Calculated properties

compound, space group, case, expt., functional, remark, formation energy [eV/atom]
MoWAl2N4, P3m1, -, -, PET-MAD-S 1.6 (machine-learned potential), -, -0.8
YRe2SiC, Cmcm, -, -, PBE, doubtful: it includes the strain energy of another functional's geometry, -0.5
TiCoSi4, Amm2, -, -, PBE, doubtful: it includes the strain energy of another functional's geometry, -0.3
indium(II) sulfide (InS), P63mc, -, InS (Pnnm): formation enthalpy -138.1 kJ/mol (298.15 K), PET-MAD-S 1.6 (machine-learned potential), -, -0.4
MnCoIr, Imma, -, -, r²SCAN, not the ground state; doubtful: it includes the strain energy of another functional's geometry, -0.1
MgSc, R-3m, -, -, r²SCAN, doubtful: it includes the strain energy of another functional's geometry, 0.0
RuCo3, Pm-3m, -, -, PBE, -, 0.2
Pb3SnTi2O9, Cm, -, -, MACE-MPA-0+D3(BJ) (machine-learned potential), -, -2.2
Hf2N2O, C2/m, -, -, MACE-MPA-0 (machine-learned potential), -, -2.3
Pd3AuBiSn, P3m1, -, -, LAK, -, -0.2
Heusler AuAgZn2, -, -, -, PBEsol, -, -0.2
WTaS4, P2/m, -, -, PET-MAD-S 1.6 (machine-learned potential), doubtful: it includes the strain energy of another functional's geometry, -0.9
ScNbGe4, F222, -, -, PET-OMAD-S (machine-learned potential), -, -0.5
cubic BaFeO3, -, moments aligned ferromagnetically, -, BLYP, -, -2.1
CTi2O6, C222, -, -, PBE, -, -2.3
NbWMo2S8, Pmm2, -, -, PBEsol, doubtful: it includes the strain energy of another functional's geometry, -1.0
3R-MoSSe, -, -, -, rev-vdW-DF2, -, -0.8
copper thiogallate (CuGaS2), P-6m2, -, -, SevenNet-0 (machine-learned potential), doubtful: it includes the strain energy of another functional's geometry, -0.3
cubic lead hafnium oxide, Pm-3m, relaxed from Pmmm, -, AM05, doubtful: it includes the strain energy of another functional's geometry, -2.5
Pb4ICl7, Pm, -, -, PBE+D3(BJ), -, -1.3
Ba7CaZr8O24, Pm-3m, -, -, PBEsol, doubtful: it includes the strain energy of another functional's geometry, -3.4
Pt5InAl, P4/mmm, -, -, PBE, -, -0.5
Pb2ZrSnO6, Amm2, -, -, PBE, doubtful: it includes the strain energy of another functional's geometry, -1.9
HfTi2TaO8, Pmmm, -, -, PBE, -, -3.0
CSi11, Cm, -, -, PET-OMat-S (machine-learned potential), -, 0.1
MgGa2S2Se2, C2, -, -, PET-OMat-S (machine-learned potential), -, -0.8
Cs2HgSe, Fm-3m, -, -, PBEsol, -, -0.8
CaIn2Si2, P4mm, -, -, r²SCAN, doubtful: it includes the strain energy of another functional's geometry, 0.0
Cs3Mn2O2F7, C2/c, -, -, PBE+U, -, -2.6
Fe3Co2Ni, Cmmm, -, -, revPBE, doubtful: it includes the strain energy of another functional's geometry, 0.0
MgLaScO4, I4mm, -, -, LDA, -, -3.4
PbZnSe2, P3m1, -, -, PBEsol, -, -0.4